DFT results

- tellurium (Te) in Pm$\bar{3}$m, (001) slab, 9.5 Å thick layer: optB88-vdW (remark: doubtful: it includes the strain energy of another functional's geometry) surface energy 0.35 J/m²
- Ruddlesden-Popper Ba2ZrO4 in I4/mmm, Sr substituting for Zr, 1 in 5: DFT-PBEsol computed widest gap near the Fermi level 3.363 eV, computed gap between filled and empty levels 0.000 eV